Simulation summary

- BN (F-43m, cubic), Kᵢ: r2SCAN (remark: this charge state isn't settled) nearest-neighbour K–B distance, charge state -1 1.77 Å
- c-BP, Kᵢ: HSE06 (remark: this charge state isn't settled) nearest-neighbour K–B distance, charge state +1 2.32 Å, nearest-neighbour K–P distance, charge state -1 2.46 Å